formula	space group	case	functional	remark	result
lone nickel atom on a free-standing one-layer 1H-MoS$_{2}$ membrane with one vacant S column (two S atoms missing)	-	-	RPBE on r2SCAN+rVV10 geometries	the same calculation in r2SCAN+rVV10 missed its lab check; the top is a crossing of two electronic states	energy relative to the free atom (at the transition state for passing through) -0.87 eV; energy relative to an adatom on the pristine sheet (at the transition state for passing through) 1.78 eV
hexagonal cadmium selenide	-	nitrogen interstitial defect	DD-RSH-CAM	a lower state may be missing; this method missed its lab check on levels	zero phonon line (hole capture at charge 0) 1.22 eV; relaxation energy (hole capture at charge 0) 0.64 eV; mean phonon energy (hole capture at charge 0) 46 meV; classical barrier to nonradiative capture (hole capture at charge 0) 0.13 eV; emission peak if radiative (hole capture at charge 0) 0.58 eV; emission width at 300 K (hole capture at charge 0) 0.48 eV
clean Cu(111)	-	ordered monolayer of the thiol C12H26S (R-SH → RS* + ½ H2, R = dodecyl), 3.64 molecules/nm², 1 per cell	BEEF-vdW on rev-vdW-DF2 geometries	not checked against measurements; without the metal adatoms that real thiolates bind	reaction energy per molecule (from the uncoated surface and the gas, negative if favourable) -1.34 eV
gaseous GaH(NMe2)⁻	-	singlet, anion of: (dimethylamido)hydridogallium	ωB97X-D3(BJ)	-	Hirshfeld charge on the Ga atom -0.25 e; Hirshfeld charge on the lone H on the central Ga -0.26 e; Hirshfeld charge on the dimethylamido ligand -0.49 e
MoOF⁻ + O dissociation channel of electron attachment to an isolated MoO$_{2}$F molecule	-	-	r2SCAN-D4//ωB97X-D3(BJ)	not checked against measurements	thermochemical threshold energy at 0 K 5.40 eV
diffusion of the O vacancy along the (101) twin boundary in monoclinic HfO2	-	charge +2	r2SCAN	not checked against measurements; no finite-size charge correction	migration barrier (along [010]) 1.29 eV; migration barrier (along [-101]) 0.85 eV; migration barrier in the easiest direction minus the bulk's 0.04 eV
rhodium aluminide	Pm$\bar{3}$m	suspended (111)-oriented film, 3.01 nm in thickness,, 35-layer slab, Al-terminated on both sides	PBEsol on rescaled r2SCAN geometries	this method missed its lab check on elements' work functions	work function 4.64 eV
gas-phase dissociative electron attachment e⁻ + Ir(iPr-amd)(CO) → Ir(iPr-amd)⁻ (rearranged) + CO	-	iPr-amd: N,N'-diisopropylacetamidinato	ωB97M-V//ωB97X-D3(BJ)	not checked against measurements; far from the other functionals; includes a large, rough spin-orbit shift; a ground state's spin is unsure	thermochemical threshold energy at 0 K 2.23 eV